Within r2SCAN+U+rVV10 shifted to the HSE06 gap, trigonal KCaCrCl$_6$ (P-31c) is found to have a n$_{⊥c}$ (λ = 589 nm) of 1.74 and a refractive index along the c axis at 589 nm of 1.72.